Calculated properties

r2SCAN+rVV10//rev-vdW-DF2 run on Ru(CO)5 adsorbed on Ru(0001) precovered with 7.5 H per nm², 1.59 nm² cell (remark: the same calculation in rev-vdW-DF2 missed its lab check on clean surfaces; a ligand is bound by another atom than usual; it may split as it lands) finished: adsorption energy (negative if bound) = -4.44 eV
RPA@PBEsol//r2SCAN+rVV10 run on EtSH adsorbed on Mo(110), with half a layer of O in threefold hollows (2×1), coverage 0.89 per nm², intact (remark: not checked against measurements; at best metastable, as a reacted form is lower in r2SCAN+rVV10) finished: adsorption energy (negative if bound) = -0.96 eV
ωB97M-V//r2SCAN+rVV10 run on atomic H adsorbed on Si(111), with one OH on each top Si atom, coverage 0.87 per nm² (remark: not checked against measurements; an idealized termination; a bond of the surface opens) finished: adsorption energy (negative if bound) = -1.05 eV, adsorption energy (against half a free H2 molecule) = 1.30 eV
r2SCAN+rVV10 run on BMe3 adsorbed on amorphous SiO2 with 4.1 OH per nm², coverage 0.69 × 10¹⁴ cm⁻², molecular state (remark: this method missed its lab check; one small patch, and a learned potential made the glass; the surface is metastable, as it has a lower form) finished: adsorption energy (negative if bound) = -0.59 eV
ωB97M-V//r2SCAN+rVV10 run on AlMe2(OiPr) adsorbed on amorphous Al2O3 with 7.2 OH per nm², coverage 0.90 × 10¹⁴ cm⁻², molecular state (remark: not checked against measurements; one small patch, and a learned potential made the glass; counts from the monomer, though the vapour can be largely dimers; the surface is metastable, as it has a lower form; a bond of the surface opens) finished: adsorption energy (negative if bound) = -2.64 eV
HSE06-D3//r2SCAN+rVV10 run on HI adsorbed on amorphous HfO2 with 6.7 OH per nm², coverage 0.84 per nm², intact (remark: not checked against measurements; one small patch, and a learned potential made the glass; at best metastable, as a reacted form is lower in r2SCAN+rVV10) finished: adsorption energy (negative if bound) = -0.67 eV
rev-vdW-DF2//r2SCAN+rVV10 run on B2H6 adsorbed on clean Ge(100)-(2×2), primitive cell, buckled dimers, coverage 0.78 × 10¹⁴ cm⁻², molecular state (remark: the same calculation in r2SCAN+rVV10 missed its lab check; at best metastable, as a reacted form is lower in r2SCAN+rVV10) finished: adsorption energy (negative if bound) = -0.32 eV